DFT results

crystal  space group  method  polycrystalline transverse sound velocity [km s⁻¹]  θ<sub>D</sub> from the mean sound velocity [K]
monoclinic Ga<sub>6</sub>NSbP<sub>2</sub>As<sub>2</sub>  Pm  PET-OMAD-S (machine-learned potential)  2.717  329.4
trigonal TaTi<sub>2</sub>O<sub>6</sub>  P-31m  PBEsol  4.097  621.8
monoclinic ordered LaAl<sub>0.75</sub>Ga<sub>0.25</sub>  C2/m  r²SCAN  2.498  277.4
hexagonal Mn<sub>3</sub>CdGe<sub>2</sub>  P6/mmm  PBEsol  2.917  385.2
Ba6MoW3O18  R3  PET-OMAD-S (machine-learned potential)  1.933  264.7
cubic ordered Ta<sub>0.25</sub>Nb<sub>0.75</sub>Co<sub>3</sub>  Im-3m  MACE-MPA-0 (machine-learned potential)  3.345  483.5
monoclinic ordered Zr<sub>0.5</sub>Ti<sub>1.5</sub>CoNiGe<sub>2</sub>  Pm  PET-OMat-S (machine-learned potential)  3.171  433.1
triclinic ordered Cd<sub>0.8</sub>Zn<sub>0.2</sub>Se<sub>0.8</sub>S<sub>0.2</sub>  P1  Stillinger-Weber (force field)  2.438  272.3
Co7RhZn4B4  P1  PET-OMat-S (machine-learned potential)  3.174  483.6
monoclinic ordered HgSe<sub>0.125</sub>S<sub>0.375</sub>Te<sub>0.5</sub>  C2  MACE-MPA-0 (machine-learned potential)  1.339  140.3
monoclinic ordered Ta<sub>0.5</sub>Nb<sub>1.5</sub>CoSi<sub>2</sub>  C2  r²SCAN  4.147  568.6
hexagonal Y<sub>6</sub>NiPt<sub>3</sub>Ag<sub>6</sub>  P-6  SevenNet-0 (machine-learned potential)  1.577  189.1
Sn6TeSe3S4  P1  PET-OMat-S (machine-learned potential)  1.209  132.0
triclinic ordered PdSi<sub>0.5</sub>Ge<sub>2.5</sub>P<sub>2</sub>  P1  PET-MAD-S 1.6 (machine-learned potential)  3.126  390.8
tetragonal MnCo<sub>5</sub>Zn<sub>2</sub>  I4/mmm  r²SCAN  3.120  456.9
Rh3Co3Ru2  P2/m  SevenNet-0 (machine-learned potential)  2.155  309.8
trigonal Co<sub>3</sub>PdNi<sub>2</sub>  P3m1  PBEsol  3.334  494.1
PbN3Br  Pnma  PBEsol  1.659  208.2
triclinic Rb<sub>4</sub>Cd<sub>4</sub>O<sub>2</sub>SeS<sub>3</sub>  P1  MACE-MPA-0 (machine-learned potential)  1.634  180.9
tetragonal Zr<sub>6</sub>Co<sub>4</sub>AgAu  I4/mmm  MACE-MPA-0 (machine-learned potential)  1.779  230.5
trigonal Nb<sub>4</sub>CoPtAl<sub>6</sub>  P-3m1  MACE-MPA-0 (machine-learned potential)  3.561  473.0
orthorhombic BaPt<sub>2</sub>CuAu<sub>2</sub>  Cccm  PET-OMAD-S (machine-learned potential)  1.752  218.0
tetragonal La<sub>4</sub>PdPt<sub>3</sub>Ge<sub>4</sub>N<sub>4</sub>  I-42m  PET-OMat-S (machine-learned potential)  2.146  274.8
monoclinic Hf<sub>8</sub>Co<sub>4</sub>SnSb<sub>3</sub>  Cm  PET-OMat-S (machine-learned potential)  2.138  264.1
tetragonal FeCo<sub>4</sub>Al<sub>3</sub>  P4/mmm  r²SCAN  4.356  638.0
tetragonal ordered Mg<sub>2.5</sub>Cd<sub>0.5</sub>La<sub>4</sub>Ge  I4/mmm  PET-OMAD-S (machine-learned potential)  1.582  173.4
cubic Sr<sub>4</sub>Ag<sub>3</sub>AuBi<sub>4</sub>  P-43m  SevenNet-l3i5 (machine-learned potential)  1.034  110.9
rhombohedral Cs<sub>2</sub>K<sub>2</sub>ZnBiSb  R3m  SevenNet-0 (machine-learned potential)  1.154  102.2
monoclinic ordered Zr<sub>1.25</sub>Ti<sub>0.75</sub>O  Cm  SevenNet-l3i5 (machine-learned potential)  3.113  428.6
CsKNa10As4  C2/m  MACE-MPA-0 (machine-learned potential)  1.893  197.2
tetragonal MnFeAl<sub>4</sub>  P4/mmm  PBEsol  4.655  657.0
monoclinic Ge<sub>2</sub>BiSbTe<sub>6</sub>  Cm  PET-OMat-S (machine-learned potential)  1.594  166.5